diamond cubic Si (Fd-3m), interstitial K, charge +1, no free-carrier scattering, 1e20 defects/cm³ by r2SCAN + T-matrix and Boltzmann transport (remark: this method missed its lab check on dopants that give free carriers) → κ$_L$ (300 K, massless defect, IFC perturbation only) 105 W m-1 K-1
wurtzite AlN (P6$_3$mc), substitutional Se impurity at the N site, defects of charge +1, no scattering by free electrons or holes, mean over crystal directions by PBEsol (partly with r2SCAN force constants) + T-matrix and Boltzmann transport (remark: the same calculation in r2SCAN missed its lab check on dopants that give free carriers; the defect's scattering is probably a little low) → 300 K lattice thermal conductivity at a defect density of 1E17 cm-3 311 W m-1 K-1, lattice thermal conductivity κ$_L$ (300 K, 1e18 defects/cm³) 299 W m-1 K-1, κ$_L$ at room temperature with 1 × 10¹⁹ defects/cm³ 240 W m-1 K-1, κ$_{latt}$(300 K) at a defect concentration of 1×10²⁰ cm⁻³ 118 W m-1 K-1, lattice thermal conductivity κ$_L$ (300 K, 1e21 defects/cm³) 37.8 W m-1 K-1
zinc-blende AlAs (F-43m), Fe on Al's site, charge -1, 4 unpaired electrons, no free-carrier scattering, 1e20 defects/cm³ by HSE06 (partly with r2SCAN force constants) + T-matrix and Boltzmann transport (remark: the same calculation in r2SCAN missed its lab check on dopants that give free carriers; the defect's scattering is probably a little low; leaves out scattering by the defect's spin or reorientation) → LTC at room temperature with the defect modelled solely by changes in interatomic force constants 56.3 W m-1 K-1
alpha-Al$_2$O$_3$, substitutional Ni impurity at the Al site, defects with charge -1 and 2 unpaired electrons, no phonon scattering by free carriers, mean over crystal directions by PBEsol (partly with r2SCAN force constants) + T-matrix and Boltzmann transport (remark: the same calculation in r2SCAN missed its lab check on dopants that give free carriers; the defect's scattering is probably a little low; leaves out scattering by the defect's spin or reorientation) → 300 K lattice thermal conductivity at a defect density of 1E17 cm-3 36.5 W m-1 K-1, lattice thermal conductivity κ$_L$ (300 K, 1e18 defects/cm³) 36.4 W m-1 K-1, κ$_L$ at room temperature with 1 × 10¹⁹ defects/cm³ 35.7 W m-1 K-1, κ$_{latt}$(300 K) at a defect concentration of 1×10²⁰ cm⁻³ 31.2 W m-1 K-1, lattice thermal conductivity κ$_L$ (300 K, 1e21 defects/cm³) 19.6 W m-1 K-1
BN (F-43m), H on N's site, charge +2, no free-carrier scattering, 1e20 defects/cm³ by HSE06 (partly with r2SCAN force constants) + T-matrix and Boltzmann transport (remark: the same calculation in r2SCAN missed its lab check on dopants that give free carriers; the defect's scattering is probably a little low; from a small supercell, whose images affect the defect strongly; rough, as a distortion around the defect is nearly unstable) → lattice thermal conductivity (T = 300 K, boundary mean free path Λ$_b$ = 20 nm) 54.1 W m-1 K-1, lattice thermal conductivity (T = 300 K, boundary mean free path Λ$_b$ = 100 nm) 123 W m-1 K-1, lattice thermal conductivity (T = 300 K, boundary mean free path Λ$_b$ = 1000 nm) 217 W m-1 K-1
4H-SiC (P6$_3$mc), substitutional Pt impurity at the C site, 4H phase, carbon k position, q = +2, orientation-averaged, no scattering by free electrons or holes by HSE06 (partly with r2SCAN force constants) + T-matrix and Boltzmann transport (remark: the same calculation in r2SCAN missed its lab check on dopants that give free carriers; the defect's scattering is probably a little low; rough, as it's largely extrapolated to long waves; from a small supercell, whose images affect the defect strongly) → lattice thermal conductivity κ$_L$ (300 K, 1e21 defects/cm³) 30.3 W m-1 K-1
Ga1 In1 O4 Zn1 (R3m), substitutional Nb impurity at the In site, modeled as ordered, 1 x 10^20 defects per cm^3 of charge +2, ignoring phonon scattering by free carriers, mean over all directions by r2SCAN + T-matrix and Boltzmann transport (remark: this method missed its lab check on dopants that give free carriers; the defect's scattering is probably a little low; the change in the bonds probably reaches beyond the atoms calculated; the real, disordered material conducts heat much less well) → lattice thermal conductivity (T = 300 K, boundary mean free path Λ$_b$ = 20 nm) 4.99 W m-1 K-1, lattice thermal conductivity (T = 300 K, boundary mean free path Λ$_b$ = 100 nm) 8.42 W m-1 K-1, lattice thermal conductivity (T = 300 K, boundary mean free path Λ$_b$ = 1000 nm) 14.0 W m-1 K-1
wurtzite GaN (P6$_3$mc), substitutional F impurity at the N site, direction-averaged, neutral vacancy-interstitial-type complex with fluorine off-center by PBEsol (partly with r2SCAN force constants) + T-matrix and Boltzmann transport (remark: the same calculation in r2SCAN missed its lab check) → 300 K lattice thermal conductivity at a defect density of 1E17 cm-3 223 W m-1 K-1, lattice thermal conductivity κ$_L$ (300 K, 1e18 defects/cm³) 213 W m-1 K-1, κ$_L$ at room temperature with 1 × 10¹⁹ defects/cm³ 167 W m-1 K-1, κ$_{latt}$(300 K) at a defect concentration of 1×10²⁰ cm⁻³ 76.3 W m-1 K-1
diamond (C), interstitial Zn atom, q = -1, 1 unpaired spin, defect density 1e20 cm⁻³, without phonon-carrier scattering by r2SCAN + T-matrix and Boltzmann transport (remark: this method missed its lab check on dopants that give free carriers; leaves out scattering by the defect's spin or reorientation) → κ$_L$ (300 K, massless defect, IFC perturbation only) 700 W m-1 K-1
MgO (Fm-3m), S on O's site, neutral, 1e20 defects/cm³ by HSE06 (partly with r2SCAN force constants) + T-matrix and Boltzmann transport (remark: the same calculation in r2SCAN missed its lab check) → lattice thermal conductivity (T = 300 K, boundary mean free path Λ$_b$ = 20 nm) 16.1 W m-1 K-1, lattice thermal conductivity (T = 300 K, boundary mean free path Λ$_b$ = 100 nm) 25.2 W m-1 K-1, lattice thermal conductivity (T = 300 K, boundary mean free path Λ$_b$ = 1000 nm) 34.6 W m-1 K-1
β-Ga$_2$O$_3$, interstitial H atom, defect charge +1, excluding free-carrier scattering, n$_{def}$ = 1×10²⁰ cm⁻³, cell with b < c < a by HSE06 (partly with r2SCAN force constants) + T-matrix and Boltzmann transport (remark: the same calculation in r2SCAN missed its lab check on dopants that give free carriers; the defect's scattering is probably a little low) → a-axis phonon thermal conductivity at room temperature 11.7 W m-1 K-1, κ$_{ph}$ (∥ b, T = 300 K) 18.7 W m-1 K-1, lattice contribution to the thermal conductivity normal to both the a and b axes at room temperature 15.7 W m-1 K-1
beta-Si3N4 (P63/m), B on N's site, 2c (on the threefold axis) N site, neutral, B relaxed off the site, 1e20 defects/cm³ by HSE06 (partly with r2SCAN force constants) + T-matrix and Boltzmann transport (remark: the same calculation in r2SCAN missed its lab check; this method makes the pure crystal's conductivity far too high) → lattice thermal conductivity perpendicular to the c axis at room temperature 99.7 W m-1 K-1, phonon thermal conductivity parallel to the c-axis at room temperature 201 W m-1 K-1